| compound | space group | functional | density ρ [g cm⁻³] | ΔE vs. competing phases [meV atom⁻¹] | cohesive energy [eV atom⁻¹] | DOS at the Fermi level [per eV per atom] |
|---|---|---|---|---|---|---|
| MoMnP | Pnma, No. 62 | r2SCAN | 7.92 | 9 | 4.59 | 0.45 |